First-principles data

Crystal, Symmetry, Case, Theory, Remark, Cleavage energy [J/m2]
MoReS4, Pm, "sheet, 3 layers", PBE+D3(BJ), -, 0.60
SnGeSeTe, Pm, "two-dimensional structure, thickness 1 layer", rev-vdW-DF2, doubtful, 0.52